Computed values

HSE06 run on I6Mg2Zr (P3m1) finished: computed direct band gap = 1.21 eV
the learned potential PET-OMATPES, at its own relaxed structure and not DFT's run on WFeP (Cmcm) finished: V0 (MLIP-relaxed structure) = 11.71 A^3/atom, formation energy from a machine learning potential at its own optimized geometries = 0.033 eV/atom, machine-learned force field energy above the hull of competing phases at MLFF-optimised geometries = 334 meV atom⁻¹
r²SCAN+rVV10 run on Cl4NpO (I4/m) finished: volumetric mass density = 4.22 g/cm^3, energy above the convex hull of competing phases = 25 meV atom⁻¹, atomisation energy per atom = 4.11 eV/atom
r²SCAN+U run on LaO6SrTcV (Pc) finished: largest site-resolved magnetic moment = 1.55 μ_B, spontaneous magnetization = 0.10 T, energy of the lowest non-ferromagnetic order relative to the ferromagnetic state = -139 meV per magnetic atom